| Crystal | Space group | Theory | Hole effective mass (harmonic mean over directions) [mₑ] | Relative energy vs. the P1 ordering with 50% heteroatomic pairs [meV per atom] |
|---|---|---|---|---|
| monoclinic MgGa2Se3Te | C2 | DFT (PBEsol) | 0.326 | 7.631 |